First-principles data

| compound | symmetry | case | method | theoretical band gap [eV] | experimental value |
|---|---|---|---|---|---|
| Li$_{2}$ScTlS$_{2}$Se$_{2}$ | P1 | uniaxial [010] strain of -2.25% | HSE06 hybrid DFT | 2.52 | - |
| TiZrSnS$_{6}$ | Cm | +1.6% biaxial (001) strain at constant perpendicular cell length | DFT-LDA | 0.42 | - |
| InAlSb$_{2}$ | P2/m | - | r2SCAN meta-GGA | 0.00 | - |
| SnSe$_{2}$ | I$\bar{4}$2d | uniaxial [110] strain of -1.5% | DD-RSH-CAM | 2.69 | unstrained SnSe2 (CdI2 type, P-3m1): band gap 1.03 eV (single crystal, 77 K, indirect, forbidden transitions, phonon energy ignored, optical absorption edge) |
| Mg3CdTeS3 | R3m | +1% uniaxial strain along [11-20] | r2SCAN50 | 4.81 | - |
| VNbMoP3 | R3 | +0.8% biaxial strain in the (0001) plane | SOGGA | 0.00 | - |
| BeZnSe2 | P-4m2 | - | GGA-PBEsol | 2.36 | - |
| Ag$_{2}$SiS$_{3}$ | Cc | uniaxial [010] strain of -1% | HSE06 hybrid DFT | 2.48 | - |
| wurtzite SiGe | P63mc | at 1.5 GPa | ωB97X | 5.20 | Si0.5Ge0.5 (alloy, amorphous): optical gap 1.45 eV (film, hydrogenated a-Si,Ge:H, about 50 at.% Ge, glow discharge, Tauc plot) |
| CaLaGaSi | Amm2 | - | mBEEF | 0.00 | - |
| MoSbBi | I4/mmm | +1.5% biaxial (001) strain at constant perpendicular cell length | HSE06+D3(BJ) | 0.00 | - |
| Nb$_{4}$Au | Fmmm | - | GGA-PBEsol | 0.00 | - |
| Mg$_{4}$Co | I4/m | - | HSE06 hybrid DFT | 0.00 | - |
| K3ClBr2 | P-3m1 | at 1.5 GPa | HSE06 hybrid DFT | 5.95 | - |
| HfRuN$_{2}$ | Pmma | - | DFT-LDA | 0.00 | - |
| Ag$_{2}$TeBr$_{6}$ | R$\bar{3}$ | - | r2SCANh | 3.01 | - |
| K$_{2}$NaLiTe$_{2}$ | P$\bar{4}$m2 | - | evGW0@r2SCAN | 3.95 | - |
| Na$_{2}$CdCl$_{4}$ | Cmmm | - | GGA-PBEsol | 3.90 | - |
| Mg3ZnO4 | P3m1 | +0.75% biaxial strain in the (0001) plane | HSE06 hybrid DFT | 3.84 | - |
| YSF | Pnma | in the unit cell of LaSF | r2SCAN meta-GGA | 3.16 | - |
| Ti$_{2}$W$_{2}$CN | Imm2 | - | GGA-PBEsol | 0.00 | - |
| HgZnTe$_{2}$ | P3m1 | - | vdW-DF3-opt1 | 0.00 | - |
| Nb$_{3}$WO$_{8}$ | R3m | - | r2SCAN+D3(BJ) | 0.00 | - |
| In3Ga3P4Sb2 | P3m1 | +4.5% shear strain between [11-20] and [1-100] | r2SCAN+rVV10 | 0.00 | - |